Computed values

## InGaZnO4 with an amorphous structure, O atom (bonded to 2 In and 1 Zn; 2.94 Å from the defect) at an O vacancy (charge 0; the missing O was bonded to 1 In, 1 Ga and 2 Zn; nearest metals In at 1.7 Å, Ga at 1.7 Å, Zn at 2.4 Å, Zn at 2.8 Å and In at 3.6 Å)
r2SCAN results
remark: not checked against measurements; a learned potential made the glass; with the core hole its sign may differ
ΔEB(O 1s, initial state) with respect to the pristine-film O average: -0.34 eV
initial-state O 1s core-level shift (CLS) from the same atom's binding energy in the pristine structure: 0.07 eV

## amorphous In-Ga-Zn oxide (In:Ga:Zn = 3:1:2), O atom (bonded to 3 In; 3.72 Å from the defect) at interstitial H (charge -1; as H on metal; nearest metals Ga at 1.8 Å, In at 1.8 Å, Zn at 2.9 Å, In at 3.0 Å and In at 3.3 Å)
r2SCAN results
remark: not checked against measurements; a learned potential made the glass; usually not the lowest form at this charge; without the cell's charged background, about 0.2 eV higher per unit of positive charge; with the core hole its sign may differ
ΔEB(O 1s, initial state) with respect to the pristine-film O average: -0.74 eV
initial-state O 1s core-level shift (CLS) from the same atom's binding energy in the pristine structure: 0.11 eV

## amorphous ternary oxide containing indium and zinc in a mole ratio of 1 to 1, O atom (neighbours Zn at 2.05 Å (which has 5 O), In at 2.11 Å (4 O), In at 2.28 Å (6 O), In at 2.32 Å (4 O); 2.62 Å from the defect) at an O vacancy holding two H (charge 0; as two H on metals; the missing O was bonded to 4 In; nearest metals In at 2.1 Å, In at 2.2 Å, In at 2.2 Å, In at 2.3 Å and Zn at 3.5 Å)
r2SCAN results
remark: not checked against measurements; a learned potential made the glass; with the core hole its sign may differ
ΔEB(O 1s, initial state) with respect to the pristine-film O average: 0.14 eV
initial-state O 1s core-level shift (CLS) from the same atom's binding energy in the pristine structure: 0.19 eV

## amorphous ternary oxide containing indium and zinc in a mole ratio of 1 to 5, O atom (bonded to 4 Zn; 3.52 Å from the defect) at an O vacancy (charge +2; the missing O was bonded to 4 Zn; nearest metals Zn at 2.0 Å, Zn at 2.4 Å, Zn at 2.4 Å, Zn at 2.5 Å and Zn at 3.2 Å)
r2SCAN results
remark: not checked against measurements; a learned potential made the glass; includes a lasting rearrangement of the glass; without the cell's charged background, about 0.2 eV higher per unit of positive charge; with the core hole its sign may differ
ΔEB(O 1s, initial state) with respect to the pristine-film O average: 0.22 eV
initial-state O 1s core-level shift (CLS) from the same atom's binding energy in the pristine structure: 0.23 eV

## amorphous ternary oxide containing indium and gallium in a mole ratio of 1 to 1, O atom (bonded to 3 In; to 3 In and 1 Ga without the defect; 2.59 Å from the defect) at interstitial H (charge -1; as a hydroxyl; nearest metals Ga at 2.4 Å, Ga at 2.5 Å, In at 2.7 Å, In at 2.7 Å and Ga at 2.7 Å)
r2SCAN results
remark: not checked against measurements; a learned potential made the glass; metals trap two of the electrons, and in HSE06 such forms are almost never as stable as charge +1; includes a lasting rearrangement of the glass; without the cell's charged background, about 0.2 eV higher per unit of positive charge; with the core hole its sign may differ
ΔEB(O 1s, initial state) with respect to the pristine-film O average: -0.32 eV
initial-state O 1s core-level shift (CLS) from the same atom's binding energy in the pristine structure: -0.37 eV

## amorphous InGaZnO_x (In/Ga/Zn molar ratio 10/1/1), O atom (bonded to 4 In; 3.37 Å from the defect) at an O vacancy (charge +2; the missing O was bonded to 3 In; nearest metals In at 2.1 Å, In at 2.3 Å, In at 2.5 Å, In at 2.9 Å and In at 3.4 Å)
r2SCAN results
remark: not checked against measurements; a learned potential made the glass; without the cell's charged background, about 0.2 eV higher per unit of positive charge; with the core hole its sign may differ
ΔEB(O 1s, initial state) with respect to the pristine-film O average: -0.13 eV
initial-state O 1s core-level shift (CLS) from the same atom's binding energy in the pristine structure: 0.09 eV

## amorphous InGaZnO_x (In/Ga/Zn molar ratio 5/1/6), O atom (of a hydroxyl; neighbours Zn at 1.99 Å (which has 4 O), In at 2.28 Å (6 O), In at 2.38 Å (4 O); H at 0.975 Å; 0.97 Å from the defect) at interstitial H (charge -1; as a hydroxyl; nearest metals Zn at 2.4 Å, In at 2.6 Å, In at 2.8 Å, In at 2.9 Å and In at 3.1 Å)
r2SCAN results
remark: not checked against measurements; a learned potential made the glass; metals trap two of the electrons, and in HSE06 such forms are almost never as stable as charge +1; includes a lasting rearrangement of the glass; without the cell's charged background, about 0.2 eV higher per unit of positive charge; with the core hole its sign may differ
ΔEB(O 1s, initial state) with respect to the pristine-film O average: 0.85 eV
initial-state O 1s core-level shift (CLS) from the same atom's binding energy in the pristine structure: 0.98 eV

## amorphous InGaZnO_x (In/Ga/Zn molar ratio 1/2/1), O atom (bonded to 3 Ga; 3.63 Å from the defect) at an O vacancy holding two H (charge 0; as two H on metals; the missing O was bonded to 1 Ga and 3 Zn; nearest metals Zn at 1.7 Å, Zn at 1.9 Å, Zn at 1.9 Å, Ga at 2.4 Å and In at 3.5 Å)
r2SCAN results
remark: not checked against measurements; a learned potential made the glass; includes a lasting rearrangement of the glass; with the core hole its sign may differ
ΔEB(O 1s, initial state) with respect to the pristine-film O average: 0.65 eV
initial-state O 1s core-level shift (CLS) from the same atom's binding energy in the pristine structure: 0.11 eV

## amorphous ternary oxide containing indium and zinc in a mole ratio of 5 to 1, O atom (bonded to 3 In and 1 Zn; 3.56 Å from the defect) at interstitial H (charge +1; as a hydroxyl; nearest metals Zn at 2.2 Å, In at 2.5 Å, In at 2.5 Å, Zn at 2.7 Å and In at 2.8 Å)
r2SCAN results
remark: not checked against measurements; a learned potential made the glass; without the cell's charged background, about 0.2 eV higher per unit of positive charge; with the core hole its sign may differ
ΔEB(O 1s, initial state) with respect to the pristine-film O average: -0.05 eV
initial-state O 1s core-level shift (CLS) from the same atom's binding energy in the pristine structure: 0.10 eV

## amorphous InGaZnO_x (In/Ga/Zn molar ratio 1/3/2), O atom (bonded to 2 In, 1 Ga and 1 Zn; 3.91 Å from the defect) at an O vacancy (charge +2; the missing O was bonded to 1 In and 2 Ga; nearest metals Ga at 2.2 Å, In at 2.6 Å, Ga at 3.0 Å, Zn at 3.4 Å and In at 3.5 Å)
r2SCAN results
remark: not checked against measurements; a learned potential made the glass; includes a lasting rearrangement of the glass; without the cell's charged background, about 0.2 eV higher per unit of positive charge; with the core hole its sign may differ
ΔEB(O 1s, initial state) with respect to the pristine-film O average: 0.40 eV
initial-state O 1s core-level shift (CLS) from the same atom's binding energy in the pristine structure: -0.07 eV

## amorphous InGaZnO_x (In/Ga/Zn molar ratio 2/3/1), O atom (neighbours In at 2.04 Å (which has 5 O), In at 2.08 Å (6 O), In at 2.11 Å (6 O); 2.63 Å from the defect) at interstitial H (charge -1; as H on metal; nearest metals In at 1.8 Å, In at 2.1 Å, Ga at 2.9 Å, In at 3.0 Å and Ga at 3.4 Å)
r2SCAN results
remark: not checked against measurements; a learned potential made the glass; usually not the lowest form at this charge; without the cell's charged background, about 0.2 eV higher per unit of positive charge; with the core hole its sign may differ
ΔEB(O 1s, initial state) with respect to the pristine-film O average: -0.72 eV
initial-state O 1s core-level shift (CLS) from the same atom's binding energy in the pristine structure: -1.00 eV

## amorphous InGaZnO_x (In/Ga/Zn molar ratio 4/2/3), O atom (bonded to 1 In and 2 Ga; 1.82 Å from the defect) at interstitial H (charge -1; as a hydroxyl; nearest metals Zn at 2.3 Å, Ga at 2.5 Å, Zn at 2.6 Å, In at 2.8 Å and Zn at 2.9 Å)
r2SCAN results
remark: not checked against measurements; a learned potential made the glass; it may ionize in a larger cell; metals trap two of the electrons, and in HSE06 such forms are almost never as stable as charge +1; includes a lasting rearrangement of the glass; without the cell's charged background, about 0.2 eV higher per unit of positive charge; with the core hole its sign may differ
ΔEB(O 1s, initial state) with respect to the pristine-film O average: 0.55 eV
initial-state O 1s core-level shift (CLS) from the same atom's binding energy in the pristine structure: 0.33 eV